compound	system	functional	remark	result
CuAu-I Ga0.5Al0.5As	Pt_Ga, ordered alloy	r2SCAN with HSE06 band edges	a charge may not be stable	upper limit of the stable charge-state range 2 e
rhombohedral molybdenum disulphide	Ta_i	DD-RSH-CAM	a lower state may be missing; a further charge may be stable; this method missed its lab check	upper limit of the stable charge-state range 3 e; lowest charge state that is stable 0.00 e
AlSb (aluminum antimonide)	P_i	r2SCAN+rVV10 with HSE06 band edges	a lower state may be missing	upper limit of the stable charge-state range 1 e; lowest charge state that is stable -1 e
α-aluminum oxide	Rh_Al	DD-RSH-CAM	a further charge may be stable; the carriers may be the host's own; a charge may not be stable	upper limit of the stable charge-state range 4 e